DFT results

| compound | space group | method | result |
|---|---|---|---|
| Ti₄ZnGe₇ | I4̄m2, No. 119 | r2SCAN | electrons per atom (filled shells, Ti 3d) 3.1; band centre from the Fermi level (filled shells, Ti 3d) -1.87 eV; electrons per atom (filled shells, Zn 3d) 9.9; band centre from the Fermi level (filled shells, Zn 3d) -7.44 eV; electrons per atom (filled shells, Ge 4s) 1.4; band centre from the Fermi level (filled shells, Ge 4s) -8.81 eV |
| C₁₆H₁₄ClNO₃S | P1, No. 1 | r2SCAN+rVV10 | nearest neighbours (C–H) 1.08 Å; nearest neighbours (C–N) 1.30 Å; nearest neighbours (C–O) 1.35 Å; nearest neighbours (C–C) 1.38 Å; nearest neighbours (C–S) 1.73 Å; nearest neighbours (C–Cl) 1.74 Å |